DFT results

* fluorinated wurtzite ZnO(10-10), with 11.9 F per nm², surface O atom (bonded to 2 Zn, and to B of the adsorbate; 1.8 Å below the adsorbate-free surface's top heavy atom) beside reacted B2H6 (rearranged), coverage 0.75 per nm²: r2SCAN+rVV10 (remark: the surface is metastable, as it has a lower form; other products may be lower) minimum bond distance r$_{min}$(O–Zn) 1.86 Å, largest bond length d(O–Zn) 1.93 Å, interatomic distance of the O-B bond (substrate to adsorbate) 1.42 Å